DFT results

rev-vdW-DF2 run on substitutional As on the Ni site 0.7 Å below the Ni-terminated δ-Ni2Si(100) surface, cell edges b₀ < a₀ < c₀, As sits off the site in the optimized structure finished: height of the arsenic atom over the uppermost atoms of the pristine surface = 0.52 Å, off-site relaxation distance of arsenic = 1.80 Å, distance from the arsenic atom to its nearest silicon neighbor = 2.41 Å, distance from the arsenic atom to its nearest nickel neighbor = 2.54 Å, Bader charge of the arsenic atom = -0.28 e, maximum relaxation distance of any host atom = 0.59 Å
HSE06//r2SCAN+rVV10 run on fluorinated monoclinic ZrO2(001) with a bridging F density of 7.5 nm⁻², after HF adsorption at 3.7 nm⁻², periodic surface cell, 1.07 nm² in area finished: HOMO level of the slab's upper half relative to vacuum = -9.27 eV, LUMO level of the upper half of the slab relative to vacuum = -3.53 eV
PBEsol ΔSCF on r2SCAN+rVV10 geometries run on Ru(0001) with 1 ML of H in fcc sites, O atom (in C4H9O; bonded to C, and to 3 Ru of the surface) of reacted butanal (turned into C4H9O (with H from the slab, on Ru)), coverage 0.99 × 10¹⁴ cm⁻² (remark: its lab check passed, but had no case like this; other products may be lower) finished: BE(O 1s) relative to the Fermi edge with single-line experimental calibration = 531.50 eV
optB88-vdW on rev-vdW-DF2 geometries run on bare Pt(111) surface, ordered monolayer of the thiol C12H10S (R-SH → RS* + ½ H2, R = biphenyl-4-yl), surface density 3.75 molecules per nm², 1 in each cell (remark: not checked against measurements; noisy by about 0.05 eV) finished: work function of the unfunctionalized surface = 5.98 eV
rev-vdW-DF2 run on reaction Ti(C2H5)CpCl2* → TiCpCl2* + C2H5* on Al-terminated γ-TiAl(110) (remark: this method missed its lab check; the program warned about an electronic state; the barrier may be far too high, as the path may not begin at the reactant's lowest pose) finished: ETS − EIS, with the adsorbed reactant as initial state = 1.26 eV
LC-ωPBE-D3(BJ)/SMD//B3LYP-D4 run on TaO(OH)2–OTaO(OH)2 + H2O (aqueous Ta–O cleavage, Ta2O5 cluster model), hydrolysis in pure H₂O, 3 explicit waters in addition to the reactants (remark: this method missed its lab check; the change with temperature is unreliable; the metal has fewer neighbors than in many solids, so may react far more easily than its film; the metal may hold too few waters; ωB97M-V's barriers on metals are below measured ones; forms with a further bridge, which can be much lower, were left out) finished: decadic logarithm of the Eyring–Polanyi rate per bond in s⁻¹ at 80 °C in neat water = 3.5, decadic logarithm of the Eyring–Polanyi rate per bond in s⁻¹ at 160 °C in neat water = 5.3
ωB97X-D3(BJ) run on gas-phase abstraction Hf(N(CH3)2)4 + H → Hf(CH3NCH2)(N(CH3)2)3 + H2 finished: 298 K reaction entropy at 1 bar = 32.6 J/(mol K), change in zero-point energy on reaction = -9.5 kJ/mol
ωB97M-V/SMD//B3LYP-D4 run on GeH2(SiH3)–SiH3 + H2O (aqueous Ge–Si cleavage assisted by NH3, SiGe cluster model), 3 additional explicit water molecules, 1 M etchant, direct pathway without adduct formation (remark: this method missed its lab check) finished: ΔE_elec of the reactant complex vs. separated reactants = -24.1 kJ/mol, electronic energy of intermediate IM (target bond cleaved, entering group bonded to the central atom) measured from the separated-reactant limit = 90.8 kJ/mol, ΔE(TS2, H transfer) relative to separated reactants = 112.2 kJ/mol, electronic energy of the post-reaction complex with respect to the separated reactants = -11.8 kJ/mol
r2SCAN+rVV10//rev-vdW-DF2 run on reaction SiCl* + H* → HCl* + Si* on Si-terminated C54-TiSi2(111) (remark: not checked against measurements; the surface itself rearranges) finished: ΔrE for separately adsorbed species = 1.12 eV
r2SCAN+rVV10 run on amorphous Si3N4 slab terminated by F (4.3 per nm²) and NH (4.3 per nm²), reaction F* + Hf(NMe2)4 → NMe2* + HfF(NMe2)3 (Hf(NMe2)4 = tetrakis(dimethylamido)hafnium), 1.16 nm² of surface per supercell (remark: its edge-sharing tetrahedra may be unusually reactive; one patch of a glass that a learned potential made; the slab has a lower form) finished: product-state length of the newly formed N–Si bond = 1.70 Å
r2SCAN meta-GGA run on zinc blende Al0.67Sc0.33N with Ti on 18.8% of the cation sites and compensating vacancies on 6.25% of the cation sites, stress-free, one quasi-random Al20Sc16Ti9N48 cell (remark: not checked against measurements) finished: unit-cell dimension a = 4.578 Å
r2SCAN+rVV10 run on (101)-oriented alpha-cristobalite SiO2 with 4.9 Q3 Si-OH surface sites per nm², band of the antisymmetric N-H stretch of NH2 bonded to Hf and N (one mode per cell) at the reacting site after the step O-HfCl3* + N2H4 → O-HfCl2(NHNH2)* + HCl (earlier: HfCl4 binds at O-H and loses Cl as HCl), computational cell 1.6 nm² in area (remark: the product may have lower forms) finished: mean bond length ⟨r⟩ of the stretching bonds = 1.015 Å, interatomic force constant along the bond axis, from the Cartesian Hessian = 40.3 eV/Å²
r2SCAN meta-GGA run on a-InGaO (In:Ga = 2:1), Ga atom (bonded to 4 O; 2.63 Å from the defect) at interstitial H (charge -1; as H on metal; nearest metals Ga at 1.5 Å, Ga at 2.6 Å, Ga at 2.9 Å, In at 2.9 Å and In at 3.3 Å) (remark: not checked against measurements; a learned potential made the glass; usually not the lowest form at this charge; includes a lasting rearrangement of the glass; without the cell's charged background, about 0.2 eV higher per unit of positive charge; with the core hole its sign may differ) finished: initial-state Ga 1s core-level binding energy shift relative to the Ga average in the defect-free film = -0.31 eV, initial-state gallium 1s core-electron binding energy minus that of the same atom without the defect = -0.19 eV
harmonic transition-state theory on optB88-vdW//rev-vdW-DF2 run on the reaction Si2H6* → SiH3SiH2* + H* on Mo(110) precovered with 2.9 (CH3)3CN per nm², 1.75 nm² cell (remark: the same calculation in rev-vdW-DF2 missed its lab check on clean surfaces' barriers; it may split as it lands; the saddle is mainly another motion than the bond's breaking) finished: base-10 logarithm of the forward reaction rate constant in s⁻¹ at 200 °C = 8.7, base-10 logarithm of the forward reaction rate constant in s⁻¹ at 300 °C = 9.2, base-10 logarithm of the forward reaction rate constant in s⁻¹ at 400 °C = 9.5
r2SCAN meta-GGA run on hexagonal molybdenum phosphide (MoP) (space group P-6m2, no. 187), free-standing wire, 0.48 nm across and running along [0001],, wire stoichiometry Mo2P2, 4 atoms in the 1D unit cell (remark: not checked against measurements; partly reconstructed from the ideal cut) finished: formation energy per atom relative to the parent bulk crystal at 0 K = 1.659 eV atom⁻¹, excess energy normalized by the nominal surface area at 0 K = 2.21 J m-2
r2SCAN molecular dynamics run on cubic gallium arsenide (GaAs) (space group F-43m, no. 216), arsenic recoil atom, 4 Ga nearest neighbours, 144-atom supercell at 0 K, initial velocity ~3° from [100] and 52° from the vector to one of those neighbours, aimed to miss the Ga atom 4.3 Å ahead by 1.9 Å (remark: not checked against measurements; from the kinematics of one head-on collision with a free atom) finished: minimum incident H ion energy to transfer the threshold displacement energy (any surviving defect) = 239 eV, minimum incident He ion energy to transfer the threshold displacement energy (any surviving defect) = 64.9 eV, minimum incident B ion energy to transfer the threshold displacement energy (any surviving defect) = 28.4 eV, minimum incident F ion energy to transfer the threshold displacement energy (any surviving defect) = 19.4 eV, minimum incident Ar ion energy to transfer the threshold displacement energy (any surviving defect) = 13.8 eV, minimum incident As ion energy to transfer the threshold displacement energy (any surviving defect) = 12.5 eV